Computed values

When Pd/Pd(1 ML)/Cu(111) with the overlayer pseudomorphic, single adatom is calculated with transition-state theory on r2SCAN+rVV10 (remark: not checked against measurements; the adatom is metastable, as it's lower once it enters or rearranges the surface; the added element's arrangement is assumed; the prefactor is assumed, and may be tenfold off), the rate per path of the adatom exchange mechanism with a surface-layer atom at 25 °C is 0.0097 s⁻¹, the rate per path of the adatom exchange mechanism with a surface-layer atom at 100 °C is 11 s⁻¹, the rate per path of the adatom exchange mechanism with a surface-layer atom at 250 °C is 40000 s⁻¹ and the rate per path of the adatom exchange mechanism with a surface-layer atom at 400 °C is 3.9e+06 s⁻¹.